Calculated properties

hexagonal Ge$_{2}$TeSe [P6$_{3}$mc] by DFT-HSE06 => calculated band gap 0.35 eV
Cs2CdCrCl6 [P42/mnm] by DFT-PBE => volume 29.3 Å³ per atom
vaterite calcium carbonate (Ama2 model) by DFT-HSE06 => calculated least direct gap 7.04 eV
tetragonal K$_{2}$NiPdF$_{6}$ [P4/m], transition: Néel by PBE+U linear response, mean field => mean-field Néel temperature by linear response 589 K
tetragonal PbMo$_{2}$O$_{6}$ [P4/mmm] by DFT-r2SCAN => volume 13.1 Å³ per atom
monoclinic Pb$_{2}$Mn$_{3}$O$_{8}$ [C2/m] by r2SCAN+U => density 6.77 g/cm³, energy above competing phases 0 meV/atom
monoclinic TlMn$_{2}$Cl$_{6}$ [Pc] by DFT-r2SCAN => magnetic moment 1.00 μB per atom
orthorhombic sodium aluminum hydroxycarbonate (NaAl(CO$_{3}$)(OH)$_{2}$) [Imma] by r2SCAN+rVV10 => density 2.49 g/cm³, energy above competing phases -4 meV/atom, cohesive energy 5.15 eV/atom; vs experiment: density 2.4 g/cm³ (printed as relative density)
ScCrF5 [C2/c] by r2SCAN+rVV10 (remark: the magnetic order is undecided) => largest atomic moment 3.02 μB, magnetisation 0.47 T, lead of parallel spins over the best other order 0.0 meV per magnetic atom
rhombohedral LiLa$_{2}$TaO$_{6}$ [R$\bar{3}$] by derived from G0W0 with the Bethe-Salpeter equation (from r2SCAN) => calculated mismatch between the optical gap and 5.2 eV 0.91 eV
orthorhombic GdPd$_{2}$S [Cmcm] by DFT-r2SCAN => calculated band gap 0.00 eV
Ba4Fe2Po2O11 [Cm] by DFT-r2SCAN => density 6.53 g/cm³, cohesive energy 4.89 eV/atom
trigonal CuNiO$_{2}$ [P3$_{1}$21] by DFT-r2SCAN => density 6.86 g/cm³, energy above competing phases 49 meV/atom, cohesive energy 4.47 eV/atom
orthorhombic CoCl$_{2}$·2H$_{2}$O [Immm], transition: Néel by r2SCAN fit to orders => Curie-Weiss temperature by the fit to orders -390 K, magnon bandwidth by the fit to orders 64 meV, magnon speed by the fit to orders 34.7 km/s
tetragonal rubidium tetrafluoroaurate(III) (RbAuF$_{4}$) [P4/mbm] by DFT-HSE06 => calculated least direct gap 4.71 eV
cryolite-type sodium yttrium chloride by DFT-PBE => formation energy -2.05 eV per atom
monoclinic WBrCl$_{2}$ [C2/m] by r2SCAN+U+rVV10 => volume 25.7 Å³ per atom
orthorhombic Sc$_{3}$Ga$_{2}$Si [Cmcm] by DFT-r2SCAN => magnetic moment 0.00 μB per atom
B2O3 [Cm] by DFT-HSE06 => magnetic moment 0.00 μB per atom
triclinic H$_{30}$Si$_{14}$C$_{6}$O$_{25}$ [P1] by an optimally tuned hybrid => calculated band gap 11.05 eV
orthorhombic Li$_{4}$MgO$_{3}$ [C222$_{1}$] by DFT-r2SCAN => formation energy -2.14 eV per atom
hexagonal Th$_{5}$Al$_{3}$ [P6$_{3}$/mcm] by the learned potential PET-MAD, at its own relaxed structure and not DFT's => volume in a learned potential, at its own relaxed structure 28.74 Å³ per atom, formation energy in a learned potential, at its own relaxed structures -0.261 eV per atom, energy above rivals in a learned potential, at its own relaxed structures 81 meV per atom
tetragonal magnesium manganese(III) oxide (MgMn$_{2}$O$_{4}$) [I4$_{1}$/amd] by a study of an altermagnet's splitting in HSE06 (with r2SCAN+U's k-mesh correction) => mean altermagnetic splitting in HSE06 0.082 eV
rhombohedral Ni$_{3}$Cu [R$\bar{3}$m] by DFT-r2SCAN (remark: the magnetic order is undecided) => largest atomic moment 0.83 μB, magnetisation 0.55 T, size of the spin polarisation at Fermi level 70 %, lead of parallel spins over the best other order 0.0 meV per magnetic atom